Calculated properties

When Co and Pd on each other's sites in Co8PdS8 in Fm-3m (charge: 0) is calculated with r²SCAN, the energy to exchange two nearby atoms is 0.70 eV.
When Sb and Y on each other's sites in rock-salt YSb in Fm-3m (charge: 0) is calculated with r²SCAN+rVV10, the energy to exchange two nearby atoms is 7.33 eV.
We ran r²SCAN on Al/Hf site exchange in hexagonal Hf3Al3C5 in No. 194 (charge: 0) and found that its energy to exchange two nearby atoms is 3.07 eV.
When Co/Nb site exchange in orthorhombic NbCoP in No. 62 (charge: 0) is calculated with r²SCAN, the energy to exchange two nearby atoms is 2.90 eV.
When Mn and Pd on each other's sites in Mn3Pd5 in Cmmm (charge: 0) is calculated with r²SCAN, the energy to exchange two nearby atoms is 0.32 eV.
We ran r²SCAN+rVV10 on As/Ba site exchange in rhombohedral ordered Ba2AsBr0.75Cl0.25 in No. 166 (charge: 0) (remark: ends as another defect, in which an exchanged atom lies far from the site that it was given) and found that its energy to exchange two nearby atoms is 8.08 eV.
We ran r²SCAN on Nb/Ta site exchange in rhombohedral ordered LiTa0.25Nb0.75O3 in No. 146 (charge: 0) and found that its energy to exchange two nearby atoms is -0.02 eV.
We ran r²SCAN on Fe and W on each other's sites in WFe4Pt5 in P4/mmm (charge: 0) and found that its energy to exchange two nearby atoms is 0.38 eV.
We ran r²SCAN on Li/W site exchange in triclinic Li2W2O7 in No. 2 (charge: 0) and found that its energy to exchange two nearby atoms is 3.03 eV.
We ran r²SCAN on Ca/Si site exchange in monoclinic Ca5Si2N6 in No. 12 (charge: 0) and found that its energy to exchange two nearby atoms is 4.51 eV.
We ran r²SCAN on Ag/Mg site exchange in tetragonal Ag2MgSnS4 in No. 111 (charge: 0) and found that its energy to exchange two nearby atoms is 0.27 eV.
When Ge/Sr site exchange in triclinic SrGeO3 in No. 2 (charge: 0) is calculated with r²SCAN, the energy to exchange two nearby atoms is 4.28 eV.